Calculated properties

tetragonal Gd2Ni4GaP3 [P4mm] by r2SCAN -> atomic volume 14.7 Å³/atom
orthorhombic CuBS2 [Pna2_1] by r2SCAN -> mass density 4.07 g/cm3, E_hull (compound itself excluded from the hull) -12 meV atom⁻¹, crystal binding energy relative to isolated atoms 4.44 eV/atom
tetragonal CsPt2Ge2 [I4/mmm] by r2SCAN -> calculated band gap 0.00 eV
SiC: 4H-SiC with 2 C added and 1 Si removed, structure 11bdb8 by PBEsol -> energy difference ΔE with respect to the starting configuration -3.40 eV
tetragonal Ba2YCu3O6 by r2SCAN -> mass density 6.13 g/cm3, E_hull (compound itself excluded from the hull) -14 meV atom⁻¹, crystal binding energy relative to isolated atoms 5.21 eV/atom; vs measured: density 6.19 g/cm³ (tetragonal oxygen-defect perovskite, single crystal, X-ray density from cell, single-crystal X-ray diffraction)
cubic Sr2GaSbO6 [Fm-3m] by LDA -> formation energy per atom -2.57 eV/atom
Tm2SiO5 [P21/c], (100) surface by the study of adsorption in HSE06+D4 (starting from r²SCAN's structures) -> energy of adsorption of OH from the D4-corrected HSE06 hybrid functional 1.94 eV
hexagonal NaScO2 [P6_3/mmc] by DD-r²SCANH -> excess of the smallest direct bandgap over the fundamental bandgap at the DD-r2SCANH level 0.56 eV